HfO8TiV2 (Cmm2, #35) was studied in r2SCAN, where its density of states within about 0.4 eV of the Fermi level equals 0.276 states/eV per atom, its spin polarisation near the Fermi level equals 99.42 % and its largest spin moment on one atom equals 1.071 μB.
AgCo (P4/nmm, #129) was studied in PBEsol, where its lowest optical phonon at the zone centre (negative if imaginary) equals 93.73 cm⁻¹.
BaO6SrTiZr (I-4, #82) was studied in rigid-ion Morse (force field) (remark: doubtful), where its shear modulus (Hill average) equals 90.62 GPa, its Young's modulus (Hill average) equals 231.1 GPa, its highest zone-centre vibration of the computed cell equals 889.7 cm⁻¹, its Poisson's ratio (Hill average) equals 0.275, its longitudinal speed of sound in a polycrystal equals 7.164 km/s and its transverse speed of sound in a polycrystal equals 3.993 km/s.
MoN2V (P-6m2, #187) was studied in PBE, where its volume equals 9 Å³ per atom.
The (100) facet of HfLi2O3 (C2/m, #12) (thickness t = 14.0 Å) was studied in rVV10, where its electron affinity equals 1.9 eV.
Within PET-OMat-S (machine-learned potential), the (010) surface of W5Mo (Cmmm) (4.5 Å film) is found to have a surface energy of 3.0 J/m².
Within LDA, the (110) facet of B2CoFe3 (Fmm2, #42) (thickness t = 5.4 Å) is found to have a density of states within about 0.2 eV of the Fermi level of 0.921 states/eV per atom, a spin polarisation near the Fermi level of -38.78 % and a largest spin moment on one atom of 2.535 μB.
O6Sc3Y (R3, #146) was studied in LDA, where its highest zone-centre vibration of the computed cell equals 655.0 cm⁻¹.
Within PBEsol, W substituting for Mo (site 2 of 2) in δ-MoN (P63mc) (1 in 16) is found to have a substitution energy of 0.4 eV.
NiPdSi2 (Pmc21, #26) was studied in PBEsol, where its energy of formation equals -0.6 eV per atom.
Within PBE, the (100) facet of GeNi2SiTi2 (Pmn21, #31) (thickness t = 7.3 Å) is found to have a density of states within about 0.2 eV of the Fermi level of 0.961 states/eV per atom.
A nanosheet of ordered InSe0.5S0.5 (R3m, #160) (1-layer slab) was studied in PET-OMAD-S+D3(BJ) (machine-learned potential), where its cleavage energy equals 0.5 J/m².
Within PBE, the (10-10) surface of C14 SrMg2 (P63/mmc) (11.1 Å film) is found to have a work function of 2.8 eV.
Within LDA, the (001) facet of B4Fe2Mo (Immm, #71) (thickness t = 6.3 Å) is found to have a net moment of 0.4 μB per atom.
Within HSE06, phosphorus substituting for sulfur (site 3 of 3) in ordered SnS1.5Se0.5 (P3m1, #156) (1/12 substitution) is found to have a calculated widest gap near the Fermi level of 0.382 eV, a calculated gap between filled and empty levels of 0.030 eV, a net spin moment of the cell of 1 μB and a largest spin moment on one atom of 0.236 μB.
A nanosheet of AlHOS was studied in PBEsol, where its mean in-plane Young's modulus of the sheet equals 147.7 N/m.
Within PBEsol, the (001) facet of MoPt2-type Pt2V (thickness t = 4.2 Å) is found to have a work function of 5.6 eV.
Co4HfIn2Sc2Zr (Amm2, #38) was studied in MACE-MPA-0 (machine-learned potential), where its volume equals 17 Å³ per atom.
The (11-20) facet of ordered PbS0.5Se0.5 (R-3m, #166) (thickness t = 6.4 Å) was studied in PBE, where its surface energy equals 0.5 J/m².
Within PBE, ordered CdS0.5Se0.5 (Cm, #8) (remark: doubtful) is found to have a static permittivity of 12.
The (010) facet of AsGa2InP2 (Imm2, #44) (thickness t = 8.0 Å) was studied in PW91, where its electron affinity equals 3.9 eV.
The (010) facet of orthorhombic BaCl2 (thickness t = 9.4 Å) was studied in PBEsol, where its electron affinity equals 1.7 eV.
Within PBEsol, the (001) facet of FeB-type BTi (thickness t = 4.5 Å) is found to have a work function of 3.9 eV.
Tungsten substituting for iron in FeLi2Te2 (P-4m2, #115) (x_W = 25%) was studied in revPBE (remark: not the ground state), where its density of states within about 0.4 eV of the Fermi level equals 0.509 states/eV per atom, its spin polarisation near the Fermi level equals -95.77 %, its net spin moment of the cell equals 8 μB and its largest spin moment on one atom equals 3.163 μB.